Simulation summary

Within MACE-MPA-0 (machine-learned potential), orthorhombic LaZn$_{4}$ [No. 63] ([001]–[100] shear strain: +5.4%) is found to have a strain-induced change in total energy of 6.947 meV per atom and a τ of 2.026 GPa.

Within BEEF-vdW, cubic Fe$_{4}$PtPd [No. 216] is found to have a density of electronic states g(E) within roughly 0.2 eV on either side of the Fermi level of 0.698 states/eV per atom, a spin polarization near the Fermi level of -4.43 % and a largest on-site spin moment of 2.352 Bohr magnetons.

Within EAM (force field), monoclinic Fe$_{2}$Pt$_{5}$Ni$_{3}$ [No. 12] (-2% strain applied along the [010] axis) is found to have a cell volume per atom of 13 A^3/atom.

orthorhombic CoNiPd$_{4}$ [No. 38] was studied in DFT-r2SCAN, where its density of electronic states g(E) within roughly 0.2 eV on either side of the Fermi level equals 0.896 states/eV per atom, its spin polarization near the Fermi level equals -70.89 % and its largest on-site spin moment equals 2.286 Bohr magnetons.

La3Pd2 [I4/mmm] was studied in PBEsol+DMFT, where its largest long-lived d-shell local moment in the paramagnetic state equals 0.000 Bohr magnetons, its maximum equal-time d-shell moment equals 0.752 Bohr magnetons and its mass enhancement m*/m equals 1.005.

Within DFT-r2SCAN, CaNiO2 [P4/mmm] is found to have a cell volume per atom of 11 A^3/atom.

cubic Mo$_{4}$MnGaSe$_{8}$ [No. 216] was studied in BEEF-vdW, where its density of electronic states g(E) within roughly 0.4 eV on either side of the Fermi level equals 0.406 states/eV per atom, its spin polarization near the Fermi level equals -77.72 % and its largest on-site spin moment equals 2.794 Bohr magnetons.

Within BLYP, monoclinic Sc$_{5}$Ni [No. 12] is found to have a density of electronic states g(E) within roughly 0.2 eV on either side of the Fermi level of 1.421 states/eV per atom.